Computed values

With DD-PBE0 on HSE06 geometries, we obtain for a defect pair of a Ge-on-Zr substitution and an Y-on-Zr substitution in monoclinic zirconium(IV) oxide (P2_1/c) (charge 0, spin 1/2, about C1 symmetry, nucleus: Zr with 7 O at 2.07 to 2.21 Å, 2.18 Å from the atom with the most spin) (remark: a lower, rearranged state exists) a quadrupole coupling eQVzz/h of ⁹¹Zr of -26.4 MHz and a net spin on the atom (in its Voronoi cell) of -0.006 electrons.